Computed values

Task: estimate the HSE06+D3(BJ) result for lanthanum bromide (space group Cmcm, #63).
Answer: formation energy -2.48 eV per atom
When LaBr3 (P63/m) is measured, the formation enthalpy is -208 kcal/mol (298 K).

Q: What does MACE-MPA-0 (machine-learned potential) give for Mo2P3 (space group P-6m2, #187)?
A: The formation energy is -0.51 eV per atom.

Task: estimate the PBEsol result for CaPd2AsP3 (space group Imm2, #44) (biaxially strained by +1.2% in the (001) plane).
Answer: volume 19.8 Å³ per atom

Task: estimate the OFR2 result for HfZr2Ru3 (space group P4/mmm) (-4.5% uniaxial strain along [001]).
Answer: volume 16.5 Å³ per atom

Task: estimate the r2SCAN result for Co2AlGe2 (space group P-3m1, #164) (biaxially strained by -2% in the (0001) plane).
Answer: lattice constant a 3.942 Å, lattice constant c 4.779 Å, density 7.490 g/cm³, mean distance to the nearest neighbour 2.381 Å, shortest distance from Ge to its first shell of neighbours 2.376 Å and longest distance from Ge to its first shell of neighbours 2.805 Å

Q: What does SevenNet-0 (machine-learned potential) give for CsTlTiCl5Br (space group Imm2, #44)?
A: The lowest optical phonon at the zone centre (negative if imaginary) is 13.84 cm⁻¹.

Q: What does PBEsol give for CaAlGa3O7 (space group P1, #1)?
A: The volume is 13.2 Å³ per atom.

Task: estimate the r2SCAN result for Ti4CuInN2 (space group P-6m2, #187).
Answer: resistivity at 300 K 61.4 μΩ cm